DFT results

methylated amorphous SiO2 (a model of SiOCH), with 2.8 Si-CH3 and 1.4 OH per nm², carrying the product of O-H* + Ru(cymene)(chd) → O-Ru(cymene)(chd·H)*, reaction Ru(cymene)(chd·H)* + H2 → Ru(chd·H)(H2)* + cymene (with further changes of bonds), 1.45 nm² cell, gas at 10 Pa by transition-state theory on HSE06-D3(BJ)//r2SCAN+rVV10 (remark: not checked against measurements; a lower path may exist; one patch of a glass that a learned potential made; the slab may have a lower form; with estimated vibrations) → log10 of the rate constant of the reaction from the adsorbed state in s⁻¹ (250 °C) -2.1
monoclinic ZrO2(-111), hydroxylated (4.5 bridging OH per nm²), reaction SiMe2(NMe2)2 → SiMe2(NMe2)* + NMe2* (SiMe2(NMe2)2 = bis(dimethylamino)dimethylsilane), 1.33 nm² cell, gas at 10 Pa by transition-state theory on HSE06-D3(BJ)//r2SCAN+rVV10 (remark: r2SCAN+rVV10 missed its lab check on sticking probabilities; a lower path may exist; includes a rearrangement of the surface; with estimated vibrations) → log10 of the rate constant of the reaction from the adsorbed state in s⁻¹ (250 °C) -3.2